Calculated properties

We ran PBEsol ΔSCF on r2SCAN+rVV10 geometries on a Br atom (in Br3Ti; bonded to Ti; accepting an H bond from O) of the adsorbed product of the step O-H* + TiBr4 → O-TiBr3* + HBr on anatase TiO2(001) hydroxylated to 4.7 terminal OH groups/nm² (coverage = 0.78/nm2) (remark: not checked against measurements; the real surface's full reconstruction is left out; the product may have lower forms) and found that its Br 3d5/2 binding energy shift relative to Br bonded to Ti in gas-phase TiBr4 is -1.45 eV.
We ran r2SCAN+rVV10 on a C atom (in C2H6N; bonded to 3 H and N; C-N 1.46 Å; one of 3 alike) of the adsorbed product of the step Hf(NMe2)3* → Hf(NMe2)2* + NMe2* (earlier: Hf(NMe2)4 dissociates at its bond to NMe2) on TiN(100) (clean surface) (coverage = 0.86/nm2) (remark: the program warned about the relaxation's electronic state; the product may have lower forms) and found that its C–H bond length is 1.10 Å and its height along the surface normal, measured from the adsorbate-free slab's topmost heavy atom is 2.6 Å.
When lanthanum interstitial in amorphous Ru37Ta37N26 (starting positions at the largest voids, after relaxation, mean over sites) is calculated with RPBE on r2SCAN geometries (remark: the same calculation in r2SCAN missed its lab check; a learned potential made the glass; other atoms move most in some hops; single hops understate the barrier to diffusion), the migration barrier of the lowest-energy single hop, relative to its starting site is 2.61 eV and the solution energy at the transition state of the lowest-barrier hop (bulk La reference) is 3.09 eV.
When the band of the Si-N stretch of NH2 bonded to Si (one mode per cell) at the reacting site before the step N-MoCl4* + NH3 → N-MoCl3(NH2)* + HCl (earlier: MoCl5 binds at N-H and loses Cl as HCl; one surface proton had also moved) on β-Si3N4(0001) with 6.0 NH2 and 6.0 NH per nm² (1.5 nm² cell) is calculated with r2SCAN+rVV10, the mean bond length ⟨r⟩ of the stretching bonds is 1.696 Å and the Cartesian interatomic force constant along the bond is 23.7 eV/Å².
When the gas-phase ligand exchange AlH(CH3)2 + HN(CH3)2 → AlH(N(CH3)2)(CH3) + CH4 is calculated with transition-state theory with Eckart tunneling on r2SCAN-D4//ωB97X-D3(BJ) (remark: the same calculation in ωB97M-V missed its lab check on rates), the common logarithm of the high-pressure limiting rate coefficient in cm³ molecule⁻¹ s⁻¹ at 100 °C is -13.7, the common logarithm of the high-pressure limiting rate coefficient in cm³ molecule⁻¹ s⁻¹ at 200 °C is -13.9, the common logarithm of the high-pressure limiting rate coefficient in cm³ molecule⁻¹ s⁻¹ at 300 °C is -13.9 and the common logarithm of the high-pressure limiting rate coefficient in cm³ molecule⁻¹ s⁻¹ at 400 °C is -13.9.
We ran r2SCAN+rVV10 on an O vacancy near the interface of amorphous HfO2 on one-layer WS2 (3-coordinated site (all Hf) in amorphous HfO2, 2.2 Å away from interface 2) (remark: one site in one model; shallow levels aren't counted; a lower structure may be missing) and found that its stable net charge for a Fermi energy anywhere between the band edges of the WS2 monolayer is 2 e.
When vacancy-mediated iridium diffusion in tantalum nitride Ta2N [P-31m, trigonal] (Ta-site species + V_Ta pair, chemical-potential range cut off by elemental precipitation or spontaneous vacancies, stability against other compounds not imposed) is calculated with RPBE on r2SCAN geometries (remark: the same calculation in r2SCAN missed its lab check; diffusion in real samples may be far faster), the Ta-rich activation energy for diffusion via equilibrium vacancies is 4.90 eV and the N-rich activation energy for diffusion via equilibrium vacancies is 3.72 eV.
When an In atom (bonded to 5 O; 3.53 Å from the defect) at an O vacancy holding one H (charge +1; as H on metal; the missing O was bonded to 5 Zn; nearest metals Zn at 1.9 Å, Zn at 2.0 Å, Zn at 2.1 Å, Zn at 2.4 Å and Zn at 2.5 Å) in amorphous indium zinc oxide with an atomic In:Zn ratio of 1:2 is calculated with LAK on r2SCAN geometries (remark: such values missed their lab check, which had only other elements; a learned potential made the glass), the C_Q (e²qQ/h) of ¹¹⁵In is -110 MHz.
When the reaction 1/2 Cl2(g) → Cl(surface) on Si0.5Ge0.5(100) with the buckled-dimer p(2×2) reconstruction, originally bare, with an adsorbed Cl density of 8.2 atoms nm⁻² (A = 1.23 nm² per surface cell) is calculated with HSE06//r2SCAN+rVV10 (remark: r2SCAN+rVV10 missed its lab check on metals; a rebuilt layer, which a real surface needn't reach; one random arrangement of the alloy), the mean energy change of the reaction on going from zero to this coverage is -2.11 eV and the mean reaction energy between 6.5 nm⁻² and this coverage is -1.23 eV.
When a tungsten-for-hafnium substitution adjacent to an aluminum-for-zirconium substitution in hafnium zirconium oxide HfZrO4 [Pc, monoclinic] (polar orthorhombic phase, Hf and Zr in alternate (001) planes, charge +2, spin 1/2, about C1 symmetry, nucleus: O with 1 Al at 1.93 Å, 1 Hf at 2.28 Å and 1 Zr at 2.53 Å, with the most spin) is calculated with PBEsol on HSE06 geometries, the isotropic ¹⁷O HFCC is -26.9 MHz, the ¹⁷O dipolar hyperfine coupling T (A∥ = a_iso + 2T) is -89.6 MHz, the electric quadrupole interaction constant eQV_zz/h of O-17 is -8.84 MHz and the spin-up minus spin-down electron count in the atom's Voronoi cell is 0.597 electrons.
When the band of the bend of OH bonded to In and Si (one mode per cell) at the reacting site after the step In-O-H* + HfCl4 → In-O-HfCl3* + HCl (earlier: InMe3 binds at O-H and loses Me as CH4, then H2O replaces the grafted group's Me with OH, releasing CH4 (twice)) on (101) surface of α-cristobalite SiO2 with 4.9 Q³ silanols/nm² (A_cell = 1.6 nm²) is calculated with GGA-PBEsol (remark: such values missed their lab check in r2SCAN+rVV10; another conformer than in r2SCAN+rVV10; the product may have lower forms), the harmonic vibrational frequency is 1112 1/cm.
We ran r²SCAN on interstitial In near the interface of amorphous HfO2 on amorphous In3GaZn2O8 (6.2 Å into the amorphous In3GaZn2O8 from interface 2, bonded to 6 O at charge +3) (remark: one site in one model; shallow levels aren't counted; includes a wider rearrangement of the stack; the defect moves or rebonds away from this site) and found that its q for E_VBM ≤ E_F ≤ E_CBM in a-In3GaZn2O8 is 3 e.